Computed values

Mo2WSeS5, sheet
functional: HSE06 hybrid DFT
remark: doubtful: it includes the strain energy of another functional's geometry
enthalpy of mixing from the two-dimensional end members Mo3SeS5 and W3SeS5 of the same structure type: -2.106 meV/atom